Calculated properties

crystal	space group	system	method	remark	result
Cl$_6$KLaNa$_2$	R3	Mg$_{\mathrm{Na}}$ (site 1 of 2), 1 out of 6	r²SCAN	-	total spin moment per cell 1 μ_B; maximum local spin moment 0.414 μ_B
Ga2B4As3Sb3	P3m1	neutral As vacancy (next to 1 B), 36-atom cell	rSCAN	doubtful	total spin moment per cell 1 μ_B
O$_6$RhSr$_3$Y	R$\bar{3}$c	Gd$_{\mathrm{Y}}$, 1 out of 4	GGA-PBEsol	-	total spin moment per cell 7 μ_B; maximum local spin moment 6.831 μ_B
Mg3Cd3S2Se4	P3m1	Cl substituting for S (next to 4 Mg), 1 in 8	HSE	doubtful	total spin moment per cell 0.000 μ_B; maximum local spin moment 0.000 μ_B
InGa5Al2N8	C222	neutral Ga vacancy (site 2 of 3), 32-atom cell	HISS	-	total spin moment per cell 3 μ_B; maximum local spin moment 0.681 μ_B
PtTe$_6$V$_2$	-	Pt$_{\mathrm{V}}^{0}$ in a sheet, periodic cell with 27 atoms	MS-B86bl	doubtful	total spin moment per cell 6.982 μ_B
CsKSeF6	P312	neutral Li interstitial, 27-atom cell	DFT-LDA	-	total spin moment per cell 1 μ_B; maximum local spin moment 0.160 μ_B
Mn$_2$Se$_3$V	Pm	Fe$_{\mathrm{Mn}}$ (8-fold site), 1 out of 8	rVV10	doubtful: the moment doesn't fit the electron count, so bands are partly filled on this k-mesh	total spin moment per cell 0.628 μ_B; maximum local spin moment 3.201 μ_B
Li2TeI6	-	Sb substituting for Te in a sheet, 1 in 7	TASK	-	total spin moment per cell 1 μ_B; maximum local spin moment 0.146 μ_B
MgCdTe2	Pmm2	Bi substituting for Te (site 6 of 6), 8.33% Bi	HSE	doubtful: differences from other cells or methods may come from unequal k-meshes, smearings or other settings	total spin moment per cell 0.998 μ_B; maximum local spin moment 0.320 μ_B
rhombohedral Mn2ZnC	R-3m, no. 166	N substituting for C (N_C), site fraction 1/7	HSE	doubtful	total spin moment per cell 43.8 μ_B
AsFeHLiO$_5$	P$\bar{1}$	Cd$_{\mathrm{Li}}$, 1 out of 4	GGA-PBEsol	not the ground state	total spin moment per cell 19 μ_B; maximum local spin moment 3.853 μ_B
Ga2SeS	R-3m	Cl substituting for S, 1 in 8	r²SCAN+D3(BJ)	doubtful: the moment doesn't fit the electron count, so bands are partly filled on this k-mesh	total spin moment per cell 0.778 μ_B; maximum local spin moment 0.050 μ_B
AlIn$_2$O$_6$V	R3	v$_{\mathrm{O}}^{0}$ (site 2 of 2), periodic cell with 40 atoms	r²SCAN+rVV10	-	total spin moment per cell 8 μ_B; maximum local spin moment 1.642 μ_B
FePd2Ni7	P2/m	Co substituting for Pd, 1 in 6	HSE	doubtful: the cells may be in different spin or electronic states, so their differences needn't come from the stated change	total spin moment per cell 31.7 μ_B
CoPd2Ni9	P4/mmm	neutral Ni vacancy (site 2 of 4), 48-atom cell	r²SCAN+rVV10	doubtful	total spin moment per cell 38.11 μ_B